Simulation summary

PuSr2S4 (No. 55) by r2SCAN+rVV10 shifted to the HSE06 gap => computed optical absorption onset relative to Eg 0.14 eV, photon energy at which the direct absorption coefficient reaches 10 μm⁻¹ 2.06 eV, α_dir(589 nm) 8.7 per μm, ideal PCE at 0.5 μm absorber thickness (direct transitions only) 24.7 %
VMn2Sr3O9 (No. 13) by r2SCAN+U => avg. Bader charge (Sr) 1.63 e, avg. Bader charge (Mn) 1.93 e, avg. Bader charge (V) 2.36 e, avg. Bader charge (O) -1.23 e
BiZn2Pd5Ca2 (No. 127) by r²SCAN => bare conduction-electron plasma energy Ep 3.22 eV, smallest principal value of unscreened ħω_p 2.64 eV, first (lowest) plasmon energy 9.28 eV, plasmonic figure of merit −ε′/ε″ at 633 nm 0.31, percentage of solar radiation absorbed by an opaque slab 40 %, daylight transmission at 10 nm thickness 27 %
CoFe10VY (No. 44) by r²SCAN => Y 4d partial density of states at the Fermi level per eV per Y atom 0.24, V 3d partial density of states at the Fermi level per eV per V atom 0.44, Fe 3d partial density of states at the Fermi level per eV per Fe atom 0.39, Co 3d partial density of states at the Fermi level per eV per Co atom 0.38
C16H23N3O5 (No. 1) by r2SCAN+rVV10 => mh at 3° to [100] 4.2 m0, effective hole mass at 9 degrees from the direction perpendicular to the a–c plane 33 m0
AlAuAg2 (No. 139) by r²SCAN => Ag–Ag nearest-neighbor distance 2.77 Å, Au–Al nearest-neighbor distance 2.77 Å
PtCuPS2 (No. 36) by r2SCAN shifted to the HSE06 gap => computed optical absorption onset relative to Eg 0.57 eV, photon energy at which the direct absorption coefficient reaches 10 μm⁻¹ 1.50 eV, α_dir(589 nm) 29 per μm, ideal PCE at 0.5 μm absorber thickness (direct transitions only) 14.1 %
Be2HgCs2I6 (No. 2) by r2SCAN+rVV10 => avg. Bader charge (Cs) 0.83 e, avg. Bader charge (Hg) -0.04 e, avg. Bader charge (Be) 1.62 e, avg. Bader charge (I) -0.81 e